Calculations on the etch step (*O)HfF3 + HF(g) + H2O(g) → *OH + HfF4(g) + H2O(g) (HF breaking the last Hf-O back bond, with H2O as the proton's relay; once the site has reacted with 2 HF; Hf in place of the reacting Si atom; the site also has a dative bond to *OH) on low-cristobalite SiO₂(101) carrying 4.9 single silanol (≡Si–OH) sites per nm² (cell area 1.63 nm²) with r2SCAN+rVV10 (remark: the reference surface relaxed to a lower form) yield an E_HOMO − E_vac of the slab before reaction of -8.51 eV, a slab conduction band minimum (CBM) including surface states, relative to vacuum, before reaction of -1.92 eV, an E_HOMO − E_vac of the slab (after the step, any gaseous product desorbed) of -7.95 eV and a lowest unoccupied eigenvalue of the reacted slab, referenced to the vacuum level, with no gas-phase products present of -1.38 eV.
Calculations on the etch step (*Si)SiF3 + HF(g) + HF(g) → *SiH + HF(g) + SiF4(g) (HF breaking the last Si-Si back bond, with a second HF as the proton's relay; once the site has reacted with 2 HF) on (110)-oriented silicon in which every top surface atom carries one H atom (cell area 1.25 nm²) with r2SCAN+rVV10 (remark: its k-points omit Γ, so the gap may be too wide) yield an E_HOMO − E_vac of the slab before reaction of -5.54 eV and a slab conduction band minimum (CBM) including surface states, relative to vacuum, before reaction of -3.48 eV.